Simulation summary

formula; space group; functional; cell volume per atom [Å³ per atom]
trigonal Br6Cs2MgTi; P-3m1, #164; DFT-PBE; 34.6